Crystal & System & Method & Remark & C_Q(¹⁷O) [MHz] \\
\hline
low-density a-InGaZnO$_4$ (ρ = 5.24 g/cm³) & O atom (bonded to 3 In and 1 Ga; 3.19 Å from the defect) at an O vacancy (charge 0; the missing O was bonded to 1 In, 1 Ga and 1 Zn; nearest metals Zn at 1.6 Å, Ga at 1.8 Å, In at 2.5 Å, Zn at 2.6 Å and In at 3.1 Å) & LAK on r2SCAN geometries & such values missed their lab check; a learned potential made the glass & -3.73 \\